Computed values

formula & case & method & remark & fraction of reflected electrons that keep their in-plane wavevector & fraction of electrons reflected into another band \\
\hline
bcc Mo(100) roughened by 0.25 monolayer of its own atoms on random lattice sites & average of 2 samples, 159 Å² surface supercell & r2SCAN & not checked against measurements; the bare face reconstructs in this cell & 0.48 & 0.42 \\